First-principles data

[r²SCAN ΔSCF on HSE06 geometries] SiO₂ on (111) silicon, Si atom (bonded to 1 H at 1.53 Å, 1 O at 1.72 Å and 3 Si at 2.33 to 2.50 Å; bonded to the added H; 0.4 Å into the Si from the interface) at interstitial H (charge -1; 0.5 Å into the amorphous SiO2 from the interface) in a stack (remark: atoms' shifts narrowly missed their lab check; one small model of the interface; the frozen core made Si's shifts 12% too large in test molecules): change in the same atom's Si 2p binding energy on introducing the defect = -0.93 eV